r²SCAN+rVV10 run on polar orthorhombic (Pca21) Hf0.5Zr0.5O2 with Al on 6.25% of the cation sites and compensating vacancies on 1.56% of the O sites, clamped to the polar phase's (111) plane at +3% biaxial strain, in its own lowest orientation, one quasi-random Hf15Zr15Al2O63 cell (remark: the best-oriented polar phase is strongly distorted) finished: Q_Bader(Al), mean = 2.59 e, Q_Bader(Hf), mean = 2.73 e, Q_Bader(Zr), mean = 2.68 e, Q_Bader(O), mean = -1.37 e
hybrid DFT (HSE06) run on hexagonal GaN, interstitial Rh, lowest formation energy configuration for each q (remark: not checked against measurements) finished: (0/−1) thermodynamic transition level above the valence band edge = 2.57 eV, ∂(ε(0/-1) − E_VBM)/∂P = 10 meV/GPa, linear pressure coefficient of E_CBM − ε(0/-1) = 28 meV/GPa
RPBE on r²SCAN+rVV10 geometries run on single Ga atom on a pristine graphene monolayer without a substrate (remark: not checked against measurements) finished: through-plane migration barrier across the sheet from the landing site = 9.40 eV
r²SCAN+rVV10//rev-vdW-DF2 run on surface reaction WO2Cl2(ads) + AlH3(ads) → AlH3Cl(ads) + WO2Cl(ads) on W(110) (remark: the same calculation in rev-vdW-DF2 missed its lab check; a pose with a barely broken bond is lower) finished: activation barrier with respect to the separately adsorbed reactants = 1.18 eV
r²SCAN ΔSCF on r²SCAN+rVV10 geometries run on bare Mo(110) surface, surface Mo atom (bonded to 10 Mo, and to Cl and Mo of the adsorbate; level with the adsorbate-free surface's top heavy atom; one of 2 alike) beside intact adsorbed MoCl5, adsorption density 0.89 nm⁻² (remark: its lab check passed, but had no case like this; may be in another magnetic state; at best metastable, as a reacted form is lower) finished: Mo 3d5/2 core-level binding energy (CLBE, Fermi-level reference, aligned to one measured peak) = 227.64 eV, Mo 3d5/2 CLS relative to the substrate component = -0.26 eV, initial-state contribution to the Mo 3d5/2 core-level shift relative to the substrate peak = -0.22 eV, core-hole screening contribution to the Mo 3d5/2 BE shift relative to the substrate signal = -0.04 eV
DFT-PBEsol run on H-terminated Si(110) (apart from the reaction site), band of the umbrella of SiH3 bonded to Si (one mode per cell) at the reacting site after the step SiH4(g) → SiH3* + H* (at two bonded surface atoms (bare Si and bare Si)), 1.3 nm² per periodic cell (remark: not checked against measurements; the product may have lower forms) finished: IR intensity per cell with the field normal to the surface = 79 km/mol
RPBE//r²SCAN+rVV10 run on bulk Cu [Fm-3m], etch reaction Cu(s) + HBr(g) + PMe3(g) → CuBr(PMe3)(g) + 0.5 H2(g) (remark: only r2SCAN+rVV10 has a lab check's verdict) finished: overall reaction energy per atom removed = -0.71 eV
rev-vdW-DF2 run on transfer of one hydrogen atom from adsorbed MoO(NH2)Cl to the Mo/N-terminated β-Mo2N(001) surface to leave adsorbed MoO(NH)Cl (remark: this method missed its lab check) finished: reaction barrier measured from the adsorbed reactant = 1.38 eV
r²SCAN+rVV10 run on pseudomorphic Cu on Ru(0001), 1 monolayer finished: WF = 4.64 eV, closest film–substrate contact to Ru, first film layer = 2.60 Å, first-layer Bader charge per atom = 0.00 e, size of the outermost atomic layer's Hirshfeld spin moment, per atom = 0.00 μ_B, surface d-band center vs. E_F, top layer = -2.41 eV
transition-state theory on rev-vdW-DF2//r²SCAN+rVV10 run on amorphous TiO2 film surface with an areal OH density of 4.1/nm², reaction C5H7O2* + H2 → Hacac + H* at a full inhibitor layer of acetylacetone (enol) (bound by Hacac + OH* → C5H7O2* + H2O; 2.0 per nm²), 1.46 nm² supercell, gas pressure 10 Pa (remark: r2SCAN+rVV10 missed its lab check on layers' densities and losses; one patch of a glass that a learned potential made) finished: k_B T² d ln k/dT for the reaction from the adsorbed state at 250 °C = 1.53 eV, log10 of the rate constant from the adsorbed state in s⁻¹ at 250 °C = -3.4, E_A (Arrhenius) for volatile product desorption at 250 °C = 0.56 eV, base-10 logarithm of the product desorption rate constant in s⁻¹ at 250 °C = 12.7, log10 of the reaction probability per surface collision at 250 °C = -17.6
PBEsol on HSE06 geometries run on wurtzite ZnO, N replacing O complexed with the O vacancy, charge +2, spin 1/2, about Cs symmetry, nucleus: Zn with 1 N at 1.88 Å and 2 O at 1.89 Å, 1.88 Å from the atom with the most spin (remark: the isotropic part lacks core polarization) finished: isotropic part of the zinc-67 hyperfine coupling = -25.7 MHz, Zn-67 anisotropic HFCC A_dip (A∥ = A_iso + 2A_dip) = -4.14 MHz
r²SCAN+rVV10//rev-vdW-DF2 run on reaction Rh(CH2CHCH2)* + O* → Rh* + CH2CH(CH2)O* on Rh(211) (remark: the same calculation in rev-vdW-DF2 missed its lab check; the slab's lower magnetic state isn't used) finished: activation barrier with respect to the separately adsorbed reactants = 2.02 eV
ωB97M-V/SMD//B3LYP-D4 run on the aqueous oxidation of the Ge-Si bond of Ge(OSiH3)(SiH3)2-SiH3 (a cluster model of SiGe under its native oxide) by peracetic acid, 3 further explicit waters, etchant at 1 mol/L, an alternative to the lowest path found, one-step oxidation (remark: this method missed its lab check; ωB97M-V's barriers for Ge and SiGe are far above those from measured etch rates) finished: activation free energy at 25 °C (largest rise from the reactants or any earlier minimum) = 96.0 kJ mol⁻¹
DFT (r2SCAN) run on non-crystalline In–Ga–Zn oxide with [In]:[Ga]:[Zn] = 1:2:1, Ga atom (neighbours O at 1.83, 1.93 and 1.94 Å; nearest metal Ga at 2.95 Å; 1.74 Å from the defect) with the most spin in its sphere at an O vacancy (charge +1; the missing O was bonded to 3 Ga; nearest metals Ga at 1.7 Å, Ga at 1.9 Å, Ga at 2.6 Å, Ga at 3.4 Å and Zn at 3.4 Å) (remark: a learned potential made the glass; this form is never the stable one in HSE06) finished: local s spin magnetization inside the PAW sphere = 0.061 electrons, p-orbital spin population in the atom's PAW sphere = 0.077 electrons, d component of the site-projected spin magnetisation (PAW sphere) = 0.011 electrons
B2GP-PLYP-D3(BJ)//ωB97X-D3(BJ) run on gas-phase dissociative ionization e⁻ + Si(nPr)Cl2 → SiCl2⁺ + nPr + 2 e⁻ (remark: not checked against measurements) finished: thermochemical threshold E_th(0 K) = 11.44 eV
r²SCAN ΔSCF on r²SCAN+rVV10 geometries run on clean CoSi2(111) surface with Si–Co–Si trilayer termination, N atom (bonded to 2 C and Ti) of intact adsorbed Ti(NMe2)4, adsorption density 0.91 nm⁻² (remark: not checked against measurements; the hole is probably overscreened in this small cell) finished: XPS chemical shift of N 1s relative to nitrogen bonded to 2 C and Ti in gaseous tetrakis(dimethylamido)titanium, corrected by adding the adsorbate-free substrate's work function = 0.45 eV, final-state (screening) part of the N 1s shift (relative to N bonded to 2 C and Ti in gaseous Ti(NMe2)4, after adding the adsorbate-free surface's work function) = -1.90 eV
LAK + a wind-force scattering model run on Al5W [P6322], exchange of a host Al atom with a neighboring Al vacancy, 2b → 2d atomic jump on the aluminum sublattice, length 2.81 Å, vector (0.33, 0.67, 0) in units of the cell vectors (remark: the same calculation in r2SCAN missed its lab check; its sign is often wrong in transition metals) finished: wind effective charge–resistivity product K for current along the hop direction (negative if the atom is pushed with the electrons) = -36 μΩ·cm
RPBE ΔSCF on r²SCAN+rVV10 geometries run on pristine RuAl (110) facet, surface Ru atom (bonded to 2 H, 6 Al and 4 Ru, and to B of the adsorbate; 0.3 Å above the adsorbate-free surface's top heavy atom) beside intact adsorbed B2H6, adsorption density 1.00 nm⁻² (remark: its lab check passed, but had no case like this; its calibration, in a metal, may not carry over; at best metastable, as a reacted form is lower) finished: Ru 3d5/2 core-level binding energy (CLBE, Fermi-level reference, aligned to one measured peak) = 279.15 eV
hybrid DFT (HSE06) run on CO on P's site in free-standing monolayer phosphorene (remark: not checked against measurements) finished: formation energy when neutral (from graphite, O2 gas and black P) = -0.19 eV, formation energy when neutral (with P from the monolayer itself and the rest from the elements) = -0.18 eV
ωB97M(2) with measured sublimation enthalpies run on the reaction IrCp(CO)2(g) + 23/4 O2(g) → Ir(s) + 5 CO2(g) + 2 CO(g) + H2(g) + 3/2 H2O(g) (remark: the same calculation in ωB97M-V missed its lab check) finished: change in enthalpy on reaction, ΔH, at 298 K = -23.56 eV
rev-vdW-DF2 run on reaction SiC* → C* + Si* on Si-terminated Mo3Si(110) (remark: not checked against measurements) finished: reaction energy relative to isolated adsorbed species, without coadsorbate interactions = 0.44 eV
ωB97M-V//ωB97X-D3(BJ) run on gas-phase silylation Mo(CH2CHCH2)Cp(CO)2 + Si2H6 → Mo(SiH3)Cp(CO)2 + SiH3CH2CHCH2 (remark: not checked against measurements) finished: reaction enthalpy ΔH_r (298 K) = 35.8 kJ mol⁻¹, Gibbs free energy change for the reaction at 100 °C and 1 bar = 20.4 kJ mol⁻¹, Gibbs free energy change for the reaction at 200 °C and 1 bar = 16.7 kJ mol⁻¹, Gibbs free energy change for the reaction at 300 °C and 1 bar = 13.1 kJ mol⁻¹, Gibbs free energy change for the reaction at 400 °C and 1 bar = 9.5 kJ mol⁻¹
HSE06-D3(BJ)//r²SCAN+rVV10 run on OH-terminated a-Al2O3, 7.2 OH/nm², etch step *Al + *OH + HBr(g) → *Al-Br + H2O(g) (HBr turning OH into H2O), 1.11 nm² slab cell (remark: not checked against measurements; a higher saddle may lie on the way; a lower path may exist; one patch of a glass that a learned potential made; other bonds change too; the saddle covers only a later part of the step; the surface is metastable, as it has a lower form) finished: forward activation energy, relative to the initial state (IS) = 0.01 eV, transition-state energy relative to the separated reactants = -0.71 eV
LAK on r²SCAN geometries run on glassy InGaZnO4, Zn atom (bonded to 4 O; 3.62 Å from the defect) at an O vacancy (charge +2; the missing O was bonded to 2 Ga and 1 Zn; nearest metals Ga at 1.6 Å, Zn at 1.9 Å, Zn at 2.5 Å, Ga at 2.8 Å and Zn at 3.1 Å) (remark: such values missed their lab check; a learned potential made the glass; includes a lasting rearrangement of the glass) finished: ⁶⁷Zn quadrupolar coupling constant C_Q = -16.7 MHz